{"formula": "Pd6AuIn", "sg": "P-6m2, #187", "xc": "DFT (r2SCAN)", "Drude plasma energy ħΩ_p [eV]": 4.46, "√⟨v_F²⟩ [×10⁵ m/s]": 3.22, "ρ·λ [×10⁻¹⁶ Ω m²]": 9.95, "smallest principal plasma frequency [eV]": 3.78, "ω_p,max [eV]": 4.76, "ρ × λ (best axis) [×10⁻¹⁶ Ω m²]": 9.44}